Computed values

When a (10-10) slab of hexagonal Zn$_2$SSe in P6$_3$mc (3.4 Å thin film) is calculated with PBE, the computed electronic band gap is 2.23 eV.
We ran SevenNet-0 (machine-learned potential) on a gallium atom occupying a silicon lattice site (site 1 of 2) in tetragonal HfZrSi$_2$O$_8$ in I-4m2 (1 of 6 replaced) and found that its energy of substitution is 5.36 eV.
When the (100) surface of VNbO4 in Imm2 (3.9 Å film) is calculated with PBEsol, the E$_{vac}$ − E$_{CBM}$ is 4.00 eV.
We ran HSE06@PBE on a (0001) slab of phenacite-type Ge$_3$N$_4$ (6.2 Å thin film) and found that its computed electronic band gap is 2.19 eV.
We ran SevenNet-l3i5 (machine-learned potential) on orthorhombic TaW$_2$ in Fmmm and found that its E$_{form}$ is -0.10 eV atom⁻¹.
We ran MACE-MPA-0 (machine-learned potential) on a bismuth atom occupying a magnesium lattice site in tetragonal KMgScN$_2$ in P-4m2 (1 of 8 replaced) and found that its energy of substitution is 2.64 eV.
We ran PBEsol on GaAlSb2 in Pmc21 and found that its E$_{form}$ is -0.10 eV atom⁻¹.
When orthorhombic InGa$_3$Sb$_4$ in Amm2 is calculated with PBEsol+D3, the bulk modulus B is 52 GPa.
When MnFe3 in C2/m is calculated with LDA, the a is 7.954 angstrom, the lattice parameter b is 2.396 angstrom, the cell length c is 4.152 angstrom, the mass density is 9.485 g/cm3, the average nearest-neighbor distance is 2.392 angstrom and the β angle of the conventional unit cell is 100.0 deg.
When the (001) surface of MnS2 in Pa-3 (5.4 Å film) is calculated with PBE, the E$_{vac}$ − E$_{CBM}$ is 4.66 eV.
When monoclinic Al$_3$Ga$_3$As$_4$Sb$_2$ in Cm is calculated with r2SCAN, the directionally averaged hole effective mass (harmonic mean) is 0.175 mₑ and the E$_{mix}$ (ref. Al$_3$As$_2$Sb and Ga$_3$As$_2$Sb, both Imm2) is 3.713 meV atom⁻¹.
We ran LDA on a (10-10) slab of hexagonal ZrOs$_2$ in P6$_3$/mmc (4.5 Å thin film) and found that its E$_{vac}$ − E$_F$ is 3.62 eV.